With r2SCAN+rVV10, we obtain for Ru_3 cluster on the clean m-HfO₂(1̄11) surface (lowest form found, unreacted with the surface) (remark: this method missed its lab check) an energy per atom relative to the bulk metal of 2.95 eV and a binding energy per atom against free atoms (positive if bound) of 3.72 eV.
With r2SCAN meta-GGA, we obtain for a Ga atom (bonded to 4 O; 2.77 Å from the defect) at an O vacancy (charge +2; the missing O was bonded to 1 Ga and 3 Zn; nearest metals Zn at 1.9 Å, Zn at 2.4 Å, Ga at 2.8 Å, Zn at 3.0 Å and Zn at 3.1 Å) in amorphous indium gallium zinc oxide with an atomic ratio of In:Ga:Zn = 1:3:6 (remark: not checked against measurements; a learned potential made the glass; without the cell's charged background, about 0.2 eV higher per unit of positive charge; with the core hole its sign may differ) an initial-state Ga 1s binding-energy shift (relative to its element's mean in the defect-free film) of 0.15 eV and an initial-state Ga 1s binding-energy shift (relative to the same atom without the defect) of 0.27 eV.